Calculated properties

With HSE06-D3(BJ)//r2SCAN+rVV10, we obtain for the reaction O-SiH2(NHtBu)* + NH2 → O-SiH(NHtBu)* + NH3 (hydrogen abstraction by a radical; following O-H* + SiH2(NHtBu)2 → O-SiH2(NHtBu)* + tBuNH2; the grafted Si is bonded to one O of the surface) on α-cristobalite SiO2(101) with 4.9 single silanols per nm² (1.63 nm² cell) (remark: not checked against measurements) an E(separated products) − E(separated reactants) of -0.87 eV, an energy change on going from infinitely separated reactants to surface-bound products, before any desorb of -1.48 eV and an energy required to desorb the gaseous product of 0.62 eV.

With RPBE//rev-vdW-DF2, we obtain for the reaction CH* → C* + H* on Ir(100) (remark: not checked against measurements) a ΔE_rxn (species adsorbed separately) of 0.14 eV.

With RPBE//r2SCAN+rVV10, we obtain for the etch step (*Ge)GeF3 + HCl(g) → *GeH + GeClF3(g) (HCl breaking the last Ge-Ge back bond; once the site has reacted with 2 HF) on Ge(111) with a monolayer of H (one on each outermost Ge atom) (cell area 1.25 nm²) (remark: not checked against measurements; may include the relief of strain in an etched pit) an E(separated products) − E(separated reactants) of -0.38 eV, a final-state energy relative to the separated reactants (products still adsorbed) of -0.15 eV and an E_des of the gaseous product of -0.23 eV.

Calculations on the reaction Si3H8* → SiH3SiH2* + SiH3* on Si-terminated tetragonal MoSi2(112) precovered with 3.6 (Cp) per nm² (supercell area of 1.65 nm²) with RPBE//rev-vdW-DF2 (remark: not checked against measurements; the layer rearranges into a higher form than its reference, and a lower one may exist; the search may have missed a lower arrangement of the layer) yield a ΔE_rxn (species adsorbed separately) of 1.20 eV.

Calculations on the reaction SiH2Cl2* → SiHCl2* + H* on Si-terminated PtSi(011) (axes b < a < c) precovered with 3.8 CH2CHCH2 per nm² (1.58 nm² cell) with optB88-vdW//rev-vdW-DF2 (remark: not checked against measurements) yield a ΔE_rxn (species adsorbed separately) of -0.79 eV.

Calculations on the elementary step CH3OH* → CH3* + OH* on the Ru(0001) surface precovered by para-cymene (0.6 per nm²) (1.59 nm² cell, cymene: p-cymene) with rev-vdW-DF2 (remark: not checked against measurements) yield a ΔE_rxn (species adsorbed separately) of -0.85 eV.

With rev-vdW-DF2//r2SCAN+rVV10, we obtain for the ligand transfer F* + BI3 → I* + BFI2, which hands I to a top Al atom (originally bonded to 3 O and 3 F) on fluorine-passivated α-Al2O3(0001) with 15.3 fluorine atoms per nm² (1.37 nm² supercell) (remark: not checked against measurements; a surface atom is also pulled from its site; the product has a lower form) an E_rxn, isolated reactants to isolated products of 1.90 eV and an energy change on desorption of the gaseous product of 0.40 eV.

With RPBE//rev-vdW-DF2, we obtain for the step CH3CH2OH* → CH3CH2O* + H* on hfac-precovered Rh(111) (1.3 hfac/nm²) (1.57 nm² cell, hfac: hexafluoroacetylacetonate) (remark: not checked against measurements) a ΔE_rxn (species adsorbed separately) of 0.08 eV.

With rev-vdW-DF2, we obtain for the reaction HfCpCl* → Hf(Cp)* + Cl* on Hf/N-terminated HfN(100) (remark: this method puts whole depositions too far uphill) a ΔE_rxn (species adsorbed separately) of 0.79 eV.

Calculations on the reaction Si-Si + HCl → Si-Cl + H-Si of one molecule with one Si-Si bond in amorphous SiOₓ with x = 1.5 (modelled as Si44O66) (at one 2.38 Å bond picked for a low transition state, with the attacked Si bonded to 3 O and 1 Si, and the leaving Si to 2 O and 2 Si at angles of 108°, 108° and 115° to the bond) with r2SCAN+rVV10 (remark: this method missed its lab check on reaction energies; the glass is a bond-switching model) yield an overall reaction energy from the free gas molecule and guest-free glass to the product (negative if downhill) of -0.90 eV.

Calculations on the reaction CH2* → CH* + H* (decomposition of an adsorbed fragment; the group's H moves to a surface Ge atom that is two bonds from its site) bridging the two atoms of one dimer (Ge and Ge) on Ge-terminated Si(001)-2×1, otherwise clean (cell area 2.36 nm²) with rev-vdW-DF2//r2SCAN+rVV10 (remark: not checked against measurements) yield a reaction energy of 1.26 eV and a reaction energy (to the product, at the best site found) of 1.12 eV.

Calculations on the reaction acac* + N2H4* → Hacac* + NH2NH* on Pt(111) (Hacac: acetylacetone (enol), acac: acetylacetonate) with r2SCAN+rVV10//rev-vdW-DF2 (remark: not checked against measurements) yield a ΔE_rxn (species adsorbed separately) of -0.45 eV.

Calculations on the reaction Si3H8* → SiH3SiH2* + SiH3* on Si-terminated CoSi2(111) precovered with 9.0 Cl per nm² (1.12 nm² cell) with r2SCAN+rVV10//rev-vdW-DF2 (remark: not checked against measurements; the surface itself rearranges; the layer rearranges into a higher form than its reference, and a lower one may exist; an adsorbed state may be short-lived; may include a further rebuilding of the surface) yield a ΔE_rxn (species adsorbed separately) of 0.61 eV.

Calculations on the reaction Hf-N + H2 → Hf-H + H-N of one molecule with one Hf-N bond in Hf2Si2O5N2 (amorphous) (one bond chosen as representative, 2.46 Å long, coordination 5 O + 3 N at the attacked Hf and 1 Si + 3 Hf at the leaving N, angles to the bond at that N 94°, 94°, 127°) with r2SCAN+rVV10 (remark: this method missed its lab check on reaction energies; a learned potential made the glass; other bonds change too; the search is unsure in glasses with a metal) yield an overall reaction energy from the free gas molecule and guest-free glass to the product (negative if downhill) of 1.23 eV.

With r2SCAN+rVV10//rev-vdW-DF2, we obtain for SiH2Cl(ads) → SiHCl(ads) + H(ads) on Ti5Si3(0001) with mixed Si/Ti termination (remark: not checked against measurements; run without spin, with rev-vdW-DF2's change with spin added; the program warned about an electronic state) a ΔE_rxn (species adsorbed separately) of -0.84 eV.

With rev-vdW-DF2, we obtain for the splitting of adsorbed H2 into 2 adsorbed hydrogen atoms on the silicon-terminated (112) face of tetragonal WSi2 already carrying 9.6 hydrogen atoms per square nanometer (supercell area of 1.24 nm²) (remark: not checked against measurements; the layer rearranges into a higher form than its reference, and a lower one may exist) a ΔE_rxn (species adsorbed separately) of 0.10 eV.

With r2SCAN+rVV10//rev-vdW-DF2, we obtain for the dissociation of adsorbed SiH4 into adsorbed SiH3 and H on the I-covered, Si-terminated NbSi2(10-12) surface (5.2 I nm⁻²) (supercell area of 1.53 nm²) (remark: not checked against measurements; the layer rearranges into a higher form than its reference, and a lower one may exist; an adsorbed state may be short-lived) a ΔE_rxn (species adsorbed separately) of -0.58 eV.

Calculations on SiH3I* → SiH2I* + H* on Si-terminated HfSi(210) (b < c < a) with optB88-vdW//rev-vdW-DF2 (remark: not checked against measurements) yield a ΔE_rxn (species adsorbed separately) of 0.03 eV.

With optB88-vdW//rev-vdW-DF2, we obtain for Br atom transfer from adsorbed SiBr4 to the Si-terminated Mo5Si3(110) surface, leaving SiBr3* (remark: not checked against measurements) a ΔE_rxn (species adsorbed separately) of -1.85 eV.

With rev-vdW-DF2, we obtain for the reaction Ni(PF3)* → Ni* + PF3* on Ni/Si-terminated NiSi(010) (axes b < a < c) (remark: this method puts whole depositions too far uphill) a ΔE_rxn (species adsorbed separately) of 0.45 eV.

Calculations on *Ni(C2H4)Cl → *NiCl + *C2H4 on the Al-terminated (10-11) facet of Ni2Al3 with optB88-vdW//rev-vdW-DF2 (remark: this method puts whole depositions too far uphill; a bond is so stretched that an adsorbate may be little more than its pieces) yield a ΔE_rxn (species adsorbed separately) of -0.49 eV.

With r2SCAN+rVV10//rev-vdW-DF2, we obtain for the reaction CH2CH* → CH2* + CH* on Al-terminated NiAl(100) (remark: not checked against measurements) a ΔE_rxn (species adsorbed separately) of -0.48 eV.

Calculations on the ligand transfer F* + AlCl(CH3)2 → Cl* + AlF(CH3)2, which hands Cl to a top Pb atom (originally bonded to 7 F) on β-PbF2 (111) facet (1.35 nm² supercell) with rev-vdW-DF2//r2SCAN+rVV10 (remark: not checked against measurements; may include a rearrangement of the surface) yield a ΔE (most strongly bound state found → separated products) of 2.07 eV.

With RPBE//r2SCAN+rVV10, we obtain for the reaction Ge2H5* → GeH2* + GeH3* (decomposition of an adsorbed fragment; the group's GeH3 moves to a surface Si atom that is bonded to its site, and its Ge atom bonds to a surface Si atom that is bonded to its site) at neighbouring atoms of two dimers in one row (Si-Ge2H5 and Si-H) on otherwise clean Si(001)-2×1 (2.36 nm² cell) (remark: not checked against measurements; a state with two lone dangling bonds may have a lower, spin-polarized form; other bonds change too; the reference surface relaxed to a lower form) a reaction energy of 0.25 eV.

Calculations on the reaction O-H* + O-Ti(NMe2)3* → (O)2Ti(NMe2)2* + HNMe2 (later ligand exchange; following O-H* + Ti(NMe2)4 → O-Ti(NMe2)3* + HNMe2; the grafted Ti is bonded to one O and one OH of the surface) on hydroxylated hexagonal La2O3(0001), with 10.0 OH per nm² (1.20 nm² cell) with ωB97M-V//r2SCAN+rVV10 (remark: not checked against measurements; other bonds change too) yield an energy of reaction to the separated products of 0.00 eV.

Calculations on the reaction OH* + H2S → SH* + H2O (surface group's replacement) on amorphous InGaZnO4 with 6.9 × 10¹⁴ OH groups/cm² (cell area 1.16 nm²) with RPBE//r2SCAN+rVV10 (remark: not checked against measurements; one patch of a glass that a learned potential made; other bonds change too) yield an E(separated products) − E(separated reactants) of 0.03 eV, an energy change on going from infinitely separated reactants to surface-bound products, before any desorb of -0.30 eV and an energy required to desorb the gaseous product of 0.33 eV.

Calculations on the reaction Ti-O + NH3 → Ti-NH2 + H-O of one molecule with one Ti-O bond in TiSi2O6 (amorphous) (a single typical 1.93 Å bond between the attacked Ti (bound to 5 O) and the leaving O (bound to 3 Ti, angles to the bond 92° and 128°)) with PBE0-D3(BJ) on r2SCAN+rVV10 geometries (remark: the same calculation in r2SCAN+rVV10 missed its lab check on reaction energies; a learned potential made the glass; other bonds change too; the search is unsure in glasses with a metal) yield an overall reaction energy from the free gas molecule and guest-free glass to the product (negative if downhill) of 0.27 eV.

With r2SCAN+rVV10//rev-vdW-DF2, we obtain for the reaction AlH(acac)* → Al(acac)* + H* on Al/Ru-terminated RuAl(110) (acac: acetylacetonate) (remark: this method puts whole depositions too far uphill; the slab's lower magnetic state isn't used) a ΔE_rxn (species adsorbed separately) of 0.20 eV.

With RPBE//rev-vdW-DF2, we obtain for the reaction CH3C(C)NC(CH2)NC(CH2)CH2* → CH3C(C)NCCH2* + CH2C(CH2)N* on Al/Cu-terminated η2-CuAl(001) (axes b < c < a) (remark: not checked against measurements) a ΔE_rxn (species adsorbed separately) of -0.70 eV.

With rev-vdW-DF2, we obtain for the reaction Cu(cyclo[CCHCHCHCH])(P(CH3)3)* → Cu(P(CH3)3)* + cyclo[CCHCHCHCH]* on Al/Cu-terminated θ-CuAl2(101) (remark: this method puts whole depositions too far uphill) a ΔE_rxn (species adsorbed separately) of -0.52 eV.

With optB88-vdW//rev-vdW-DF2, we obtain for cyclo[C(CH3)(SiI2)CHCHCHCH]* + * → cyclo[C(CH3)(SiI)CHCHCHCH]* + I* on Si-terminated ZrSi2(021), Miller indices referred to axes with c < a < b (remark: not checked against measurements) a ΔE_rxn (species adsorbed separately) of -0.98 eV.

With r2SCAN on r2SCAN+rVV10 geometries, we obtain for the reaction Si-H + HBr → Si-Br + H2 of one molecule with one Si-H bond in hydrogenated a-SiCN containing 21 atom % H (Si46N32C26H28 supercell) (one typical bond, r(Si–H) = 1.49 Å, CN(attacked Si) = 1 H + 1 N + 2 C, CN(leaving H) = 1 Si) (remark: the same calculation in r2SCAN+rVV10 missed its lab check on reaction energies; the glass is a bond-switching model; this glass's gap and easiest reactions may be those of defects) an E_products − E_reactants (free molecule and empty glass as reactants, byproduct removed to the gas phase) of -0.41 eV.